Calculated properties

Task: estimate the result of a collision-limit estimate on PBE0-D3(BJ) for the gas-phase reaction LaCp2(OtBu) → LaCp2 + OtBu (remark: not checked against measurements).
Answer: log10 of an upper bound on the high-pressure rate constant in s⁻¹ (200 °C) -31.3, log10 of an upper bound on the high-pressure rate constant in s⁻¹ (300 °C) -22.4 and log10 of an upper bound on the high-pressure rate constant in s⁻¹ (400 °C) -16.2